Computed values

HfSiC2 [P3m1], uniaxial strain ∥ [1-100]: +1%
functional: rSCAN
calculated bandgap: 1.6 eV

CaMg2Bi2 [P-3m1]
functional: HSE06@PBE
calculated bandgap: 1.2 eV